Simulation summary

1. SrAu2Ge2 (I4/mmm), r2SCAN lattice parameters and atomic positions: PBEsol + Boltzmann transport with a constant relaxation time (remark: the same calculation in r2SCAN missed its lab check on Hall coefficients for a constant mean free path) weak-field ordinary Hall coefficient at 295 K with the magnetic field along the a axis 2.57 ×10⁻¹⁰ m³/C, ordinary weak-field Hall coefficient at 295 K with the field along the c axis (negative for electron-like carriers) -1.55 ×10⁻¹⁰ m³/C, ordinary R_H at 295 K (low-field limit, directional average, negative if electron-like) 1.20 ×10⁻¹⁰ m³/C
2. LuPt (Pnma), structure optimized with r2SCAN, axes chosen so that a > c > b: r2SCAN+SOC + Boltzmann transport with a constant relaxation time (remark: the same calculation in r2SCAN missed its lab check on Hall coefficients for a constant mean free path; a component's sign depends on the scattering that is assumed) weak-field ordinary Hall coefficient at 295 K with the magnetic field along the a axis 0.547 ×10⁻¹⁰ m³/C, ordinary R_H (B ∥ b, B → 0, 295 K) -0.592 ×10⁻¹⁰ m³/C, ordinary weak-field Hall coefficient at 295 K with the field along the c axis (negative for electron-like carriers) 1.85 ×10⁻¹⁰ m³/C, ordinary R_H at 295 K (low-field limit, directional average, negative if electron-like) 0.603 ×10⁻¹⁰ m³/C
3. SrCo2Al9 (P6/mmm), r2SCAN lattice parameters and atomic positions: r2SCAN+SOC + Boltzmann transport with a constant mean free path (remark: the same calculation in r2SCAN missed its lab check) weak-field ordinary Hall coefficient at 295 K with the magnetic field along the a axis 12.9 ×10⁻¹⁰ m³/C, ordinary weak-field Hall coefficient at 295 K with the field along the c axis (negative for electron-like carriers) 6.58 ×10⁻¹⁰ m³/C, ordinary R_H at 295 K (low-field limit, directional average, negative if electron-like) 10.8 ×10⁻¹⁰ m³/C
4. Au2Ga (Cmc21), r2SCAN structure, axes a < c < b: LAK + Boltzmann transport with a constant relaxation time (remark: the same calculation in r2SCAN missed its lab check on Hall coefficients for a constant mean free path) weak-field ordinary Hall coefficient at 295 K with the magnetic field along the a axis -3.38 ×10⁻¹⁰ m³/C, ordinary R_H (B ∥ b, B → 0, 295 K) 1.94 ×10⁻¹⁰ m³/C, ordinary weak-field Hall coefficient at 295 K with the field along the c axis (negative for electron-like carriers) 2.53 ×10⁻¹⁰ m³/C, ordinary R_H at 295 K (low-field limit, directional average, negative if electron-like) 0.364 ×10⁻¹⁰ m³/C